DFT results

formula, space group, functional, result
monoclinic Rb2Sn2(NH3), "P2_1/c, #14", r2SCAN+rVV10, "electrons per atom (filled shells, N 2p) 4.3; band centre from the valence band top (filled shells, N 2p) -6.98 eV; electrons per atom (filled shells, H 1s) 0.5; band centre from the valence band top (filled shells, H 1s) -8.82 eV"
orthorhombic Ni3Sn2, -, DFT-r2SCAN, bulk modulus 147 GPa
triclinic C15H15FN4O2S2, "P-1, #2", r2SCAN+rVV10, energy of formation -0.1 eV/atom
monoclinic K2SrThTe4, "P2/m, #10", r2SCAN+rVV10 shifted to the HSE06 gap, refractive index at long wavelengths 2.40; electronic permittivity 5.76; refractive index at 589 nm 2.67; birefringence at long wavelengths 0.144; birefringence at 589 nm 0.242; onset of direct absorption at 1 per μm 2.69 eV
monoclinic Ir3Bi2S2, "C2/m, #12", DFT-r2SCAN, field gradient Vzz (S) 3.94 ×10²¹ V/m²; field gradient's asymmetry (S) 0.96; quadrupole coupling size (S) 6.60 MHz; highest NQR line (S) 3.78 MHz
tetragonal Ti2VAg, "P4/mmm, #123", DFT-r2SCAN, log moment slope with log volume 2.88; hydrostatic bulk modulus 113 GPa
trigonal HfNb3Co8, "P3m1, #156", DFT-r2SCAN, volume 13 Å³/atom
tetragonal Mg2MnRh9, "P4/mmm, #123", DFT-r2SCAN, field gradient Vzz (Mg) 0.04 ×10²¹ V/m²; field gradient Vzz (Mn) -0.65 ×10²¹ V/m²; field gradient's asymmetry (Mn) 0.00; quadrupole coupling size (Mn) 5.18 MHz; highest NQR line (Mn) 1.56 MHz